Calculated properties

According to r2SCAN, a vacancy of W next to interstitial H in 2H-WS2 [P63/mmc] (2H polytype, at the measured lattice, charge 0, Cs symmetry, atom: the defect's H, with 1 S as neighbours) has an on-site force constant along the stiffest axis (all other atoms fixed) of 23.8 eV/Å², a second-largest eigenvalue of the single-atom Hessian (all other atoms frozen) of 1.81 eV/Å², a lowest eigenvalue of the single-atom Hessian (all other atoms frozen) of 1.61 eV/Å² and a harmonic zero-point energy difference (H minus D) of 70 meV.